Simulation summary

## Fe3Mn(0001) surface [P63/mmc], 7.8 Å thick film
PBEsol results
remark: doubtful
WF: 5.24 eV

## SrPdAuAs2 [P4/nmm], (100) surface, 6.7 Å film
r2SCAN+rVV10 results
WF: 4.35 eV

## AuSc, film with its surfaces parallel to the (110) planes, thickness ≈ 14 Å, Li substituted for the outermost Sc
optB88-vdW results
WF: 3.59 eV

## hafnium diantimonide (HfSb2) [I4/mcm], (101)-oriented surface, 6.8 Å thick film
HSE06 results
WF: 4.43 eV

## La2MgP2(100) surface [P4/mbm], 11.5 Å thick film
r2SCAN results
WF: 3.08 eV

## TaAs [P63/mmc], (10-10) surface, 8.7 Å film
r2SCAN results
WF: 4.38 eV

## NiRh4Ir4, film with its surfaces parallel to the (110) planes, around 11 Å in thickness, indices relative to the ordered structure's axes, outermost Ir exchanged for Zn
HISS results
WF: 4.95 eV

## NbCaB4(11-20) surface [P6/mmm], 9.3 Å thick film
HSE12s results
WF: 3.62 eV